We ran r²SCAN on a P$_{b}$-type Si dangling bond (•Si≡Si3) near the interface between Si(001) and nitrided SiO$_{2}$ (1.4 Å from interface 1 into Si, Fermi energy at the Si VBM, chemical potential from H$_{2}$ molecules) (remark: one site in one model; not checked against measurements) and found that its formation energy from the H-passivated site (charge +1) is 1.47 eV, its formation energy from the H-passivated site (charge 0) is 1.14 eV and its formation energy from the H-passivated site (charge -1) is 1.71 eV.